DFT results

* fluorinated α-Al2O3(0001), with 10.2 F per nm², top Al atom (originally bonded to 3 F and 3 O) carrying 1 py (py = pyridine), in a rebuilt form of the surface, 1.37 nm² cell: r2SCAN+rVV10 (remark: a state may be metastable; the starting site has a lower form; the surface has many rebuilt forms, and lower ones may exist) Bader atomic charge of Al 2.60 e, summed ligand Bader charge 0.08 e, displacement of the Al atom toward the vacuum -0.03 Å, minimum Al-surface bond length 1.78 Å, remaining surface coordination of the Al atom, ligands excluded 5
* α-AlF3(11-20), top Al atom (originally bonded to 5 F) carrying 2 hfac (the surface has 2 F fewer), 1.39 nm² cell: r2SCAN+rVV10 (remark: a state may be metastable) Bader atomic charge of Al 2.66 e, summed ligand Bader charge -1.75 e, displacement of the Al atom toward the vacuum 0.16 Å, minimum Al-surface bond length 1.82 Å, remaining surface coordination of the Al atom, ligands excluded 4
* AlN(0001), with three F for every four top Al atoms, top Al atom (originally bonded to 3 N and 3 F), surface area of 1.33 nm² per cell: r2SCAN+rVV10 (remark: the polar slab has an unscreened field) Bader atomic charge of Al 2.57 e, minimum Al-surface bond length 1.96 Å
* non-crystalline AlOF, top Al atom (originally bonded to 4 F and 2 O) carrying 3 OCH3 (the surface has 3 F fewer), surface: rebuilt, cell area: 1.39 nm²: r2SCAN+rVV10 (remark: one site of one small amorphous model) Bader atomic charge of Al 2.61 e, summed ligand Bader charge -2.58 e, displacement of the Al atom toward the vacuum 0.03 Å, minimum Al-surface bond length 1.83 Å, remaining surface coordination of the Al atom, ligands excluded 3